Computed values

Formula & Theory & Remark & log10[k∞(200 °C)/s⁻¹] & log10[k∞(300 °C)/s⁻¹] & log10[k∞(400 °C)/s⁻¹] \\
\hline
gas-phase reaction ZnHPh → Zn + C6H6 & transition-state theory on CCSD(T)//PBE0-D3(BJ) & not checked against measurements; a large T1 diagnostic & -22.4 & -16.0 & -11.5 \\
the gas-phase reaction AlH2(SiMe3) → AlH + SiHMe3 & transition-state theory on ωB97M-V//PBE0-D3(BJ) & not checked against measurements & -5.1 & -2.0 & 0.1 \\